## TiMo3Se8 (space group Pmm2)
DFT (LDA) results
near-Fermi-level density of states (DOS, window half-width ≈ 0.4 eV): 0.377 states/eV per atom

## Ti3Rh4Au (space group R-3m)
PET-OMAD-S (machine-learned potential) results
formation enthalpy: -0.72 eV atom⁻¹

## Co-Ni-Al compound Co2NiAl (space group I-4m2), neutral Al_Co defect (site 1 of 2), calculated in a cell of 32 atoms
DFT-PBEsol results
average outward relaxation of the first-neighbor shell around the defect: 0.032 Å
largest atomic shift in the host crystal: 0.098 Å

## D019 MoIr3, Zr_Ir defect, dopant: Zr, 5.56%
DFT-r2SCAN results
near-Fermi-level density of states (DOS, window half-width ≈ 0.4 eV): 0.667 states/eV per atom

## Ag2SnSe2Te (space group Cmc21), (010) face, 7.5 Å thick
DFT-HSE06 results
ionisation energy: 5.61 eV

## scandium iron silicide (ScFeSi) (space group I4/mmm), (100) face, 9.6 Å thick
DFT-PBEsol results
net magnetization: 0.17 μB/atom

## indium aluminum nitride (In2AlN3) (space group P63mc), neutral Al_In defect (site 1 of 2), calculated in a cell of 48 atoms
DD-RSH-CAM results
calculated widest band gap in the vicinity of the Fermi level: 1.799 eV
calculated energy of the lowest unoccupied state relative to the highest occupied state: 1.799 eV

## Mg-La-Co compound MgLa2Co2 (space group P4/mbm), Al_Co defect, substituted fraction x = 1/12
DFT-HSE06 results
remark: doubtful: the cell isn't fully relaxed
near-Fermi-level density of states (DOS, window half-width ≈ 0.4 eV): 0.684 states/eV per atom
DOS spin polarization near E_F: -13.38 %
net spin magnetic moment per cell: 12.4 μB
maximum site-projected spin moment: 2.071 μB

## Sc5SiTe5 (space group P-1), Se_Te defect (site 3 of 3), substituted fraction x = 1/15
DFT-r2SCAN results
near-Fermi-level density of states (DOS, window half-width ≈ 0.4 eV): 0.301 states/eV per atom

## Sn2S2SeTe (space group Pm), sheet, 1 layer
r²SCAN+D3(BJ) results
formation enthalpy: -0.30 eV atom⁻¹

## Ru-Ir compound Ru5Ir (space group P-62m), neutral V_Ru defect (next to 2 Ir and 10 Ru), calculated in a cell of 36 atoms
DFT-r2SCAN results
average outward relaxation of the first-neighbor shell around the defect: -0.005 Å
largest atomic shift in the host crystal: 0.041 Å

## ThSiSe (space group I4/mmm), In substituting for Si, 1 in 10
DFT-PBEsol results
remark: doubtful
near-Fermi-level density of states (DOS, window half-width ≈ 0.4 eV): 0.294 states/eV per atom

## lithium beryllium silicide (Li2BeSi) (space group Imm2)
SevenNet-l3i5 (machine-learned potential) results
arithmetic mean of the Voigt and Reuss shear moduli: 23.88 GPa
Young's modulus (Voigt–Reuss–Hill average): 63.47 GPa
single-crystal elastic constant C11: 101.3 GPa
single-crystal elastic constant C12: 42.18 GPa
single-crystal elastic constant C44: 20.69 GPa
Voigt-Reuss-Hill Poisson ratio ν_VRH: 0.329

## iron silicide (Fe13Si3) (space group Pm-3m), Cr_Fe defect (site 3 of 4), substituted fraction x = 1/26
SOGGA11 results
remark: doubtful
near-Fermi-level density of states (DOS, window half-width ≈ 0.4 eV): 1.026 states/eV per atom
DOS spin polarization near E_F: 25.00 %
net spin magnetic moment per cell: 37.39 μB
maximum site-projected spin moment: 2.378 μB

## Ca-Y-Pt compound CaYPt2 (space group P4/mmm), (110) face, 9.8 Å thick
DFT-HSE06 results
near-Fermi-level density of states (DOS, window half-width ≈ 0.2 eV): 0.432 states/eV per atom

## Hf-Ni-Al compound HfNiAl5 (space group P4/mmm), Sc_Hf defect, substituted fraction x = 1/4
r²SCAN-L results
remark: doubtful: it includes the strain energy of another functional's geometry
ΔE_sub: -0.47 eV

## BaBi2O4 (space group C2/m), sheet, 1 layer
HSE06+D3(BJ) results
ionisation energy: 5.48 eV

## SrHgAs2O7 (space group P-1), S substituting for O (site 3 of 7), 7.14% S
GW (G0W0@r²SCAN) results
calculated widest band gap in the vicinity of the Fermi level: 3.152 eV
calculated energy of the lowest unoccupied state relative to the highest occupied state: 3.152 eV

## Ga5P3As2 (space group C2)
DFT-PBEsol results
average volume per atom: 21.1 Å³/atom

## Fe-Co compound FeCo2 (space group P-3m1)
PBEsol+DMFT results
largest long-lived d-shell local moment in the paramagnetic state: 2.261 μB
largest equal-time local magnetic moment of any d shell: 2.591 μB

## thallium fluoride (TlF) (space group Pmmn), (010) face, 4.4 Å thick
DFT-HSE06 results
⟨d_NN⟩: 2.401 Å
film thickness measured between the outermost atomic centers: 2.918 Å
min. internuclear distance: 2.401 Å

## BSi2P (space group I-42d), Sb_P defect, substituted fraction x = 1/16
TM results
remark: doubtful: it includes the strain energy of another functional's geometry
ΔE_sub: 1.84 eV

## tungsten molybdenum nitride (W2MoN3) (space group P1), neutral V_W defect (site 3 of 3), calculated in a cell of 36 atoms
DFT-PBEsol results
near-Fermi-level density of states (DOS, window half-width ≈ 0.4 eV): 0.450 states/eV per atom

## Nb-Mn-Co-Ga compound NbMnCoGa (space group F-43m), neutral V_Mn defect, calculated in a cell of 32 atoms
DFT-PBEsol results
average outward relaxation of the first-neighbor shell around the defect: -0.046 Å
largest atomic shift in the host crystal: 0.084 Å

## Y-Co-In compound YCo2In (space group Pmma), (001) face, 7.1 Å thick
DFT-PBEsol results
net magnetization: 0.55 μB/atom

## hafnium gallium tin nitride (Hf4GaSnN2) (space group P-6m2), Nb_Hf defect (site 2 of 2), substituted fraction x = 1/16
rev-vdW-DF2 results
remark: doubtful: it includes the strain energy of another functional's geometry
ΔE_sub: 0.96 eV

## RuWNiCuAl4 (space group Fmm2)
vdW-DF results
remark: doubtful: it includes the strain energy of another functional's geometry
enthalpy of mixing ΔH_mix from the Pmmm end members Ru2NiCuAl4 and W2NiCuAl4: 16.46 meV atom⁻¹

## MgYRh2SnSi (space group C2/m)
PET-OMat-S (machine-learned potential) results
formation enthalpy: -0.78 eV atom⁻¹

## ordered Mg0.4Cd0.4Zn0.2Te (space group I-4m2)
r²SCAN+D3(BJ) results
formation enthalpy: -0.72 eV atom⁻¹

## Ta-Nb-V-W compound TaNbVW (space group F-43m), (110) face, 9.0 Å thick
DFT-HSE06 results
remark: doubtful: it includes the strain energy of another functional's geometry
E_surf: 2.73 J m⁻²

## La-Hg compound LaHg2 (space group P6/mmm), (11-20) face, 5.0 Å thick
rev-vdW-DF2 results
electron work function: 3.89 eV

## Tl2RuCl2Br4 (space group C2/m), (110) surface, 11.3 Å film
DFT-HSE06 results
calculated band gap E_g: 1.22 eV